Computed values

[r²SCAN] Si [Fd-3m], ordered alloy with In on 1 of 16 Si sites, neutral Si15In cell of symmetry F-43m, in shear on (111) along [11-2], other stresses relaxed: true shear stress at a shear strain of 1.4% = 0.51 GPa, true shear stress at a shear strain of 3.5% = 1.28 GPa, true shear stress at a shear strain of 7% = 2.66 GPa, true shear stress at a shear strain of 10.5% = 4.00 GPa, true shear stress at a shear strain of 14% = 5.11 GPa, true shear stress at a shear strain of 17.5% = 5.95 GPa